First-principles data

DFT (PBEsol) predicts that polar orthorhombic (Pca21) Hf0.5Zr0.5O2 with Zn on 9.38% of the cation sites and compensating vacancies on 4.69% of the O sites (stress-free, one quasi-random Zr15Hf14Zn3O61 cell, single domain, axis 1 the long one and 3 along the polarization as counted from fluorite) (remark: not checked against measurements; linear only in small strains) has a piezoelectric constant e33 of -0.91 C/m², a piezoelectric constant e31 of -0.17 C/m², a piezoelectric constant e32 of -1.10 C/m², a piezoelectric constant e15 of 0.19 C/m² and a piezoelectric constant e24 of 0.77 C/m².
rev-vdW-DF2 gives the adsorption system BOC(CH3)(CHC(CH3)(O)) on cobalt (0001) (remark: some starts fell apart, so it may be short-lived) a net Bader charge on the adsorbate of -0.71 e, a work function change on adsorption (one adsorbate per 0.85 nm²) of -0.82 eV and a highest harmonic wavenumber of the adsorbate of 3021 cm-1.
r2SCAN+rVV10 gives Ge(100)-p(2×2) + 0.8 HF/nm², adsorbed on the bare buckled-dimer surface (A = 1.28 nm² per surface cell) (remark: from a provisional projection) a mean H-Ge ICOHP (added H bonded to 1 Ge) of -6.04 eV and a mean H-Ge bond order ICOBI (added H bonded to 1 Ge) of 0.93.
r2SCAN + transition-state theory with r2SCAN vibrations predicts that the Al vacancy on Al-terminated D019 Al3Y(10-11) (without reconstruction, thermodynamically most stable termination) (remark: this method missed its lab check on pure metals' adatoms; uses lower magnetic states in which it wasn't relaxed; this ideal face wouldn't be stable in equilibrium) has a log10 of the defect's own diffusion coefficient in cm²/s at 300 °C (across [010]) of -16.9, a log10 of the surface mass-transport diffusivity δD in cm³/s at 100 °C (across [010], stoichiometric crystal) of -36.0, a log10 of the surface mass-transport diffusivity δD in cm³/s at 300 °C (across [010], stoichiometric crystal) of -26.4 and a log10 of the surface mass-transport diffusivity δD in cm³/s at 400 °C (across [010], stoichiometric crystal) of -23.7.
r2SCAN-D4/SMD//B3LYP-D4 with 12 explicit outer waters predicts that the aqueous-phase conversion of [Y(H2O)8]³⁺ to [Y(C2H3O2)(H2O)6]²⁺ by uptake of C2H3O2⁻ and loss of 2 H2O (ligand, in any protonation state: acetate) (remark: the same calculation in ωB97M-V/SMD missed its lab check; the method's mean absolute error on like measurements is 1.9 log units) has a log10 of the binding constant at 25 °C of 4.9.
harmonic transition-state theory on rev-vdW-DF2 gives C2H2* → 2 CH* on B-precovered Rh(111) (23.8 B/nm²) (lateral cell area: 1.01 nm²) (remark: this method missed its lab check on clean surfaces' barriers; the surface itself rearranges; the layer rearranges into a lower form than its reference; the layer has a lower arrangement that the search missed; counts from the reactant's rearranged layer; the top may be too high, as its layer is in a higher form than the reactant's) a log10 of the forward rate constant in s⁻¹ (200 °C) of 2.2, a log10 of the forward rate constant in s⁻¹ (300 °C) of 4.0, a log10 of the forward rate constant in s⁻¹ (400 °C) of 5.3 and a log10 of the backward rate constant in s⁻¹ (300 °C, per site at unit coverages) of 1.8.
PBEsol on rescaled r2SCAN geometries gives a free-standing (0001) slab, 1.11 nm thick, of MoP in P-6m2 (7 atomic layers, Mo-terminated on both sides, ordered F adlayer of 5.5 atoms/nm² on the top surface) (remark: functionals differ widely on its moments) a density of states at the Fermi level (per atom of the conductor) of 0.950 states/(eV atom).
r2SCAN+rVV10 predicts that a C atom (in C10H9ClHf; bonded to H, 2 C and Hf, and to W of the surface; one of 2 alike) of reacted HfCp2Cl2 (split into C10H9ClHf (on W), H (on W) and Cl (on W)) on clean W(110) (adsorbate coverage of 0.88 per nm²) (remark: other products may be lower) has a bond length C-H of 1.12 Å, a shortest bond length C-C of 1.42 Å, a longest bond length C-C of 1.43 Å, a bond length C-Hf of 2.47 Å, a bond length C-W (to the surface) of 2.65 Å and a height above the adsorbate-free surface's top heavy atom of 2.8 Å.